{"compound": "Al4Sb3As", "space_group": "P-43m", "system": "Ru_i defect, chemically ordered alloy", "method": "DD-RSH-CAM", "minimum Ru–Al interatomic distance in charge state +2 [angstrom]": 2.74, "minimum Ru–Al interatomic distance in charge state +1 [angstrom]": 2.70}